Crystal & Symmetry & System & Functional & Remark & Result \\
\hline
vacuum-separated HfO₂ (111) slab containing 5 cation layers and constructed from the monoclinic structure (space group P21/c) & - & with 3 H2O taken up on each face per 49 Å² cell & one-shot HSE06 on r2SCAN+rVV10 orbitals and geometries & the same calculation in r2SCAN+rVV10 missed its lab check & surface energy (mean of both faces, relative to the crystal and free H2O at 0 K) 0.1 J/m²; energy change from the bare film (per H2O taken up, negative if favorable) -1.270 eV \\
vacuum-separated Hf₀.₅Zr₀.₅O₂ (100) slab containing 6 cation planes and constructed from the non-centrosymmetric orthorhombic structure (space group Pca2_1) & - & polar axis c, Hf and Zr in alternate planes, with 1 H2O taken up on each face per 26 Å² cell & one-shot HSE06 on r2SCAN+rVV10 orbitals and geometries & the same calculation in r2SCAN+rVV10 missed its lab check & surface energy (mean of both faces, relative to the crystal and free H2O at 0 K) 0.4 J/m²; energy change from the bare film (per H2O taken up, negative if favorable) -1.683 eV \\
vacuum-separated ZrO₂ (010) slab containing 6 cation planes and constructed from the non-centrosymmetric orthorhombic structure (space group Pca2_1) & - & polar axis c, with 2 × (O replaced by 2 F) on each face per 27 Å² cell & LDA on r2SCAN+rVV10 geometries & not checked against measurements; it may have no barrier to the lower form; only metastable & surface energy (mean of both faces, relative to the crystal and free HF and H2O at 0 K) -1.1 J/m²; energy relative to the bulk monoclinic (P21/c) phase and free HF and H2O at 0 K -253.9 meV per cation; energy change from the bare film (per O replaced by 2 F, taking up HF and giving off H2O, negative if favorable) -2.496 eV; magnitude of the difference between its faces' vacuum levels 1.68 eV \\
ruthenium metal (Ru) & P6₃/mmc & (101̄5) face, outer planes as cut: Ru/Ru/Ru/Ru at depths of 0.0/0.1/0.8/0.9 Å & rev-vdW-DF2 & not checked against measurements & surface energy 3.3 J/m² \\
substrate-free TiO₂ film (tetragonal rutile, P42/mnm) with (101) orientation and 6 layers of cations & - & 2×1 cell, with 2 × (O replaced by 2 F) on each face per 50 Å² cell & PBEsol on r2SCAN+rVV10 geometries & not checked against measurements & surface energy (mean of both faces, relative to the crystal and free HF and H2O at 0 K) -0.1 J/m²; energy change from the bare film (per O replaced by 2 F, taking up HF and giving off H2O, negative if favorable) -1.844 eV; magnitude of the difference between its faces' vacuum levels 0.00 eV \\
Ni2Si & Pnma & (011) surface, outer planes as cut: Ni2/Ni2/Ni2/Ni2 at depths of 0.0/0.9/1.2/2.0 Å, axes: 5.0 × 3.7 × 7.0 Å & RPBE//rev-vdW-DF2 & not checked against measurements & surface energy (at mid-range chemical potentials) 2.7 J/m² \\
copper (Cu) & Fm3̄m & (5 3 1̄) face, unreconstructed, vicinal to (110) & PBEsol & not checked against measurements & surface energy 2.0 J/m² \\
IrSi & Pnma & (001) surface, outer planes as cut: Ir/Si/Si/Ir at depths of 0.0/0.9/1.7/2.6 Å, axes: 5.6 × 3.3 × 6.3 Å & rev-vdW-DF2 & not checked against measurements & surface energy 2.9 J/m² \\
niobium disilicide (NbSi₂) & P6₄22 & (101̄1) face, outer planes as cut: NbSi/Nb/NbSi/Si at depths of 0.0/0.6/1.2/1.7 Å & rev-vdW-DF2 & not checked against measurements & surface energy (at mid-range chemical potentials) 2.8 J/m²; surface energy (Si-poor limit) 2.6 J/m²; surface energy (Si-rich limit) 3.0 J/m² \\
titanium disilicide (TiSi₂) & Fddd & (110) face, outer planes as cut: Ti2/Si2/Si2/Ti2 at depths of 0.0/0.7/1.4/2.1 Å, axes: 4.8 × 8.3 × 8.5 Å & optB88-vdW//rev-vdW-DF2 & not checked against measurements; in this method the crystal is unstable against its neighbouring phases & surface energy (at mid-range chemical potentials) 2.6 J/m² \\
a free-standing (11-20) film of 8 cation layers cut from α (corundum, R-3c) Al2O3 & - & indexed on a 4.8 × 4.8 × 13.0 Å cell, bare & LDA on r2SCAN+rVV10 geometries & not checked against measurements & surface energy (mean of both faces) 2.4 J/m²; energy relative to the bulk α (corundum, R-3c) phase 333.2 meV per cation; magnitude of the difference between its faces' vacuum levels 0.00 eV \\
ruthenium aluminide (RuAl) & Pm3̄m & (301) face, unreconstructed, vicinal to Al-ended (100), second lowest-energy edge termination in PBEsol at midway chemical potentials, whose least coordinated atom is Al with 8 neighbours, with 0.5 fewer Al atoms per period than the crystal and its terraces would have & PBEsol & not checked against measurements & surface energy (chemical potentials midway between the pure elements' limits) 2.0 J/m² \\
free-standing fluorite-type CeO₂ (Fm-3m) nanosheet with (110) faces and 8 cation layers & - & with 2 × (O replaced by 2 F) on each face per 42 Å² cell & one-shot HSE06 on r2SCAN+rVV10 orbitals and geometries & not checked against measurements & surface energy (mean of both faces, relative to the crystal and free HF and H2O at 0 K) -0.4 J/m²; energy relative to the bulk cubic (fluorite, Fm-3m) phase and free HF and H2O at 0 K -127.2 meV per cation; energy change from the bare film (per O replaced by 2 F, taking up HF and giving off H2O, negative if favorable) -2.020 eV; change in ionisation energy from the bare film (from the bulk band edge, mean of both faces) 3.94 eV \\
unsupported slab model of β-Ga₂O₃(100) built from 6 cation layers of the C2/m crystal & - & indexed on a 12.2 × 3.0 × 5.8 Å cell, 2×1 cell, bare & LDA on r2SCAN+rVV10 geometries & not checked against measurements & surface energy (mean of both faces) 0.8 J/m²; energy relative to the bulk β (C2/m) phase 142.5 meV per cation; magnitude of the difference between its faces' vacuum levels 0.00 eV \\
pentamolybdenum trisilicide (Mo₅Si₃) & I4/mcm & (100) face, outer planes as cut: Mo2/Mo2Si2/Mo2/Si2 at depths of 0.0/0.7/1.5/2.4 Å, axes: 9.7 × 9.7 × 4.9 Å & rev-vdW-DF2 & not checked against measurements & surface energy (at mid-range chemical potentials) 3.1 J/m²; surface energy (Si-poor limit) 3.1 J/m²; surface energy (Si-rich limit) 3.1 J/m² \\
Mo3Si & Pm-3n & (110) surface, outer planes as cut: Mo2/Mo2/Si2/Mo2 at depths of 0.0/0.9/1.7/2.6 Å & RPBE//rev-vdW-DF2 & not checked against measurements & surface energy (at mid-range chemical potentials) 3.1 J/m² \\
substrate-free GeO₂ film (tetragonal rutile, P42/mnm) with (110) orientation and 4 layers of cations & - & 2×1 cell, with 2 × (O replaced by 2 F) on each face per 36 Å² cell & LDA on r2SCAN+rVV10 geometries & not checked against measurements & surface energy (mean of both faces, relative to the crystal and free HF and H2O at 0 K) 0.0 J/m²; energy relative to the bulk rutile (P42/mnm) phase and free HF and H2O at 0 K 11.0 meV per cation; energy change from the bare film (per O replaced by 2 F, taking up HF and giving off H2O, negative if favorable) -1.382 eV; magnitude of the difference between its faces' vacuum levels 0.00 eV \\